First-principles data

| compound | space group | case | theory | remark | result |
|---|---|---|---|---|---|
| (10-10)-oriented K2AlF6 surface | P-3m1 | 9.7 Å slab | HSE | doubtful: a missing or small moment may come from starting with too little spin, or none | electronic density of states near the Fermi level (within about 0.2 eV) 0.736 states/eV per atom |
| Co2Cu2Ag3Al | P4mm | - | MACE-MPA-0 (machine-learned potential) | - | arithmetic mean of the Voigt and Reuss shear moduli 44.62 GPa; VRH Young's modulus 118.9 GPa; ω_max(Γ) of the simulation cell 267.8 cm^-1; ν_VRH 0.332; longitudinal sound speed in the polycrystalline material 4.499 km/s; shear sound speed (polycrystalline) 2.257 km/s |
| UCuSb | P63/mmc | Zr substituting for U, 1 in 12 | DFT-LDA | - | electronic density of states near the Fermi level (within about 0.4 eV) 1.638 states/eV per atom; spin polarization ratio near the Fermi energy 21.81 %; total spin moment m_s of the cell 18.45 μB; maximum atom-resolved spin moment 1.814 μB |
| CoZnSnO4 | Imma | neutral missing zinc atom, supercell size: 28 atoms | GGA-PBEsol | - | electronic density of states near the Fermi level (within about 0.4 eV) 0.239 states/eV per atom; spin polarization ratio near the Fermi energy -70.84 %; total spin moment m_s of the cell 6.016 μB; maximum atom-resolved spin moment 2.495 μB |